Crystal	Symmetry	measured	Functional	Result
KNa2TaSe4	I-42m	-	r2SCAN	D_calc 3.92 g/cm3; E_coh 3.86 eV/atom
Sb2O3	Iba2	Sb2O3 (phase not stated): density 5.75 g/cm³ (specific gravity of pigment), cohesive energy 4.14 eV per atom (heats of formation)	r2SCAN	D_calc 5.56 g/cm3; energy above the convex hull of competing phases 23 meV per atom; E_coh 4.11 eV/atom
lutetium telluride (LuTe3)	Cmcm	-	r2SCAN+rVV10	D_calc 7.96 g/cm3; energy above the convex hull of competing phases 30 meV per atom; E_coh 3.96 eV/atom; DOS at the Fermi level 0.20 per eV per atom
PbSn4SiO4(PO4)2	P2_1	-	r2SCAN+rVV10	D_calc 5.38 g/cm3; E_coh 5.19 eV/atom
LiPtH	P4/mmm	-	vdW-DF-cx	D_calc 11.65 g/cm3; energy above the convex hull of competing phases 26 meV per atom; DOS at the Fermi level 0.22 per eV per atom
intermetallic ZrCu4Sn	F-43m	-	r2SCAN	D_calc 8.70 g/cm3; energy above the convex hull of competing phases 155 meV per atom; E_coh 4.15 eV/atom; DOS at the Fermi level 1.00 per eV per atom
CaCuTeF	P4/nmm	-	r2SCAN+rVV10	D_calc 5.62 g/cm3; energy above the convex hull of competing phases 42 meV per atom; E_coh 4.51 eV/atom
ThAsSe	P4/nmm	-	r2SCAN	D_calc 8.75 g/cm3; energy above the convex hull of competing phases 13 meV per atom; E_coh 5.42 eV/atom; DOS at the Fermi level 0.32 per eV per atom
InHfS2	P63/mmc	-	r2SCAN	D_calc 6.27 g/cm3; energy above the convex hull of competing phases 127 meV per atom; E_coh 4.89 eV/atom; DOS at the Fermi level 0.38 per eV per atom
ZnBeSi2O6	C222	-	r2SCAN	D_calc 3.60 g/cm3; energy above the convex hull of competing phases 111 meV per atom; E_coh 5.81 eV/atom
LiWO3(OH)·H2O	P2_1	-	r2SCAN+rVV10	D_calc 4.81 g/cm3; energy above the convex hull of competing phases 39 meV per atom; E_coh 4.89 eV/atom
HfZrN2	P63/mmc	-	r2SCAN	D_calc 10.45 g/cm3; E_coh 7.32 eV/atom; DOS at the Fermi level 0.147 per eV per atom